## rhombohedral ordered In$_{0.5}$Al$_{0.5}$As$_{0.5}$Sb$_{0.5}$ (R3m), in the InGaAsSb lattice
PET-MAD-S 1.6 (machine-learned potential) results
shear modulus (Hill average): 25.04 GPa
Young's modulus (Hill average): 65.09 GPa
elastic constant C11: 93.82 GPa
elastic constant C12: 37.88 GPa
elastic constant C13: 30.53 GPa
elastic constant C33: 101.8 GPa

## orthorhombic Nb$_5$V$_2$C$_3$N$_4$ (Imm2), biaxial ε$_∥$ = +1.2%, (001) plane
PET-OMAD-S (machine-learned potential) results
energy relative to the unstrained cell: 4.686 meV/atom
mean in-plane stress, positive in tension: 6.076 GPa

## monoclinic MoSSe (Cm), at 1 GPa
PBE+D3(BJ) results
longest distance from Se to its first shell of neighbours: 2.526 Å
change in volume: -1.892 %

## TaZrSe2 (P-6m2)
rev-vdW-DF2 results
remark: without LO-TO splitting
highest zone-center phonon frequency: 285 cm⁻¹

## orthorhombic YCo$_3$As$_3$ (Ama2)
PBE results
volume: 17 Å³ per atom

## trigonal WTiSSe$_3$ (P3m1)
GFN1-xTB (tight binding) results
elastic constant C33: 79.00 GPa
elastic constant C44: 1.94 GPa

## TaSi5C6 (P31m)
PET-OMat-S (machine-learned potential) results
elastic constant C44: 116.6 GPa
Poisson's ratio (Hill average): 0.227
longitudinal speed of sound in a polycrystal: 8.728 km/s
transverse speed of sound in a polycrystal: 5.185 km/s
elastic Debye temperature: 766.7 K

## tetragonal Co$_3$Ir (P4/mmm), in the Co$_3$Cu lattice
PBEsol results
remark: doubtful
net magnetic moment: 1.0 μB per atom